| Formula | Space group | Case | Functional | Closest separation of the Y atom pair [angstrom] |
|---|---|---|---|---|
| YTa7Se4 | Amm2 | middle pair | r2SCAN+D3(BJ) | 3.389 |